Computed values

Within GGA-PBEsol, CaAl2ZrO6 [R3] is found to have an elastic-constant Debye temperature TD of 697.8 K. Cd1 Li2 Se2 Si1 Te2 [Fmm2, #42] was studied in GGA-PBEsol, where its elastic-constant Debye temperature TD equals 186.0 K. Be1 Se5 Zn4 [I-4, #82] was studied in GGA-PBEsol, where its elastic-constant Debye temperature TD equals 300.4 K. Within r2SCAN meta-GGA, Al1 Cd1 P1 S1 [R3m, #160] is found to have an elastic-constant Debye temperature TD of 350.8 K. Within r2SCAN meta-GGA, Hf1 O8 Ti1 Zr2 [Cmmm, #65] is found to have an elastic-constant Debye temperature TD of 602.8 K. Within GGA-PBEsol, Cr1 N3 Sc2 [C2/m, #12] is found to have an elastic-constant Debye temperature TD of 883.1 K. Cl6 Cs1 In2 Rb1 [Cm, #8] was studied in r2SCAN meta-GGA, where its elastic-constant Debye temperature TD equals 117.7 K. Cl1 La1 O1 Pb1 S1 [Pm, #6] was studied in SevenNet-0+D3(BJ) (machine-learned potential), where its elastic-constant Debye temperature TD equals 176.3 K. Fr1 Lu1 S2 [P63/mmc, #194] was studied in GGA-PBEsol, where its elastic-constant Debye temperature TD equals 222.3 K. Al1 Cs2 F5 [P4/mmm, #123] was studied in GGA-PBEsol, where its elastic-constant Debye temperature TD equals 240.7 K. Within GGA-PBEsol, As1 Ga1 In1 N1 [Pmc21, #26] is found to have an elastic-constant Debye temperature TD of 327.9 K. Within LDA+U, Cd1 O6 Se1 Sn1 [P312, #149] is found to have an elastic-constant Debye temperature TD of 426.2 K.